Calculated properties

According to r2SCAN meta-GGA, BaNiSi (space group P2_13, cubic) has a L* value of 79, an a* coordinate in CIELAB color space of -2, a CIELAB b* of 5 and a CIELAB chroma C* of 5. At the r2SCAN meta-GGA level, Pt2CuGe (space group P4/mmm) shows a L* value of 76, an a* coordinate in CIELAB color space of 2, a CIELAB b* of -4 and a CIELAB chroma C* of 5. At the r2SCAN meta-GGA level, Ag5Zn (space group P4/mmm, tetragonal) shows a L* value of 97, an a* coordinate in CIELAB color space of -2, a CIELAB b* of 5 and a CIELAB chroma C* of 5. According to r2SCAN meta-GGA, Pt12Zn3Ge (space group P4/mmm, tetragonal) has a L* value of 85, an a* coordinate in CIELAB color space of -1, a CIELAB b* of 5 and a CIELAB chroma C* of 5.